Calculated properties

When neutral Ge on the Al site (Ge_Al) in Al3NiY3Ge2 in P31m, No. 157 (supercell size: 27 atoms, reference: pure elements) is calculated with r2SCAN+SOC, the defect formation enthalpy ΔHf is 0.37 eV.

When neutral Ni on the Ag site (Ni_Ag) in Sn2NiCu3Ag2 in Pmm2, No. 25 (supercell size: 32 atoms, reference: pure elements) is calculated with DFT (PBEsol), the defect formation enthalpy ΔHf is -0.31 eV.